- Ba3SrMg4 in P4/mmm, neutral H interstitial, 32-atom cell, from the pure elements: HSE06 (remark: doubtful: it includes the strain energy of another functional's geometry) formation energy -0.45 eV
- Ir2RhAl8 in Immm, (001)-oriented surface, 5.7 Å film: LDA (remark: doubtful: it includes the strain energy of another functional's geometry) specific surface energy 2.07 J m⁻²
- Ni3Si4 in R-3m, aluminum dopant on a silicon site (6-fold site), 1 in 16: r2SCAN+rVV10 near-Fermi-level density of states (DOS, window half-width ≈ 0.4 eV) 0.303 states/eV per atom
- ZrSnO4 in C2/c, (110)-oriented surface, 9.2 Å film: HSE06 specific surface energy 1.27 J m⁻²
- CaRuAsF in P4/nmm: PET-MAD-S 1.6 (machine-learned potential) lowest ω_opt(Γ) (< 0 if imaginary) 83.71 cm-1
- BaIn2As2 in P2/m, selenium dopant on an arsenic site (site 2 of 4), 1 in 16: mBEEF calculated widest band gap in the vicinity of the Fermi level 0.320 eV, calculated energy gap between occupied and unoccupied states 0.000 eV
- Ag2NiO2 in R-3m, N substituting for O, 7.14% N: PBEsol near-Fermi-level density of states (DOS, window half-width ≈ 0.4 eV) 0.474 states/eV per atom, maximum atom-resolved spin moment 0.344 μ_B
- La3Au2Ag3 in P-62m: r2SCAN+SOC near-Fermi-level density of states (DOS, window half-width ≈ 0.2 eV) 0.737 states/eV per atom
- ZrSeTe in P63mc, isolated sheet, 2 layers: LDA (remark: doubtful) work function 5.20 eV
- W5RuIr4 in P4/mmm, (110) surface, 7.8 Å film: PBEsol work function 4.91 eV
- La4GaSb in C2/c, neutral lanthanum on the antimony site, 24-atom cell, from the pure elements: PET-OMAD-S (machine-learned potential) formation energy 3.12 eV
- Nb4W5Mo in P4/mmm, Ta substituting for Nb (site 1 of 2), 25% Ta: LDA (VWN) near-Fermi-level density of states (DOS, window half-width ≈ 0.4 eV) 0.580 states/eV per atom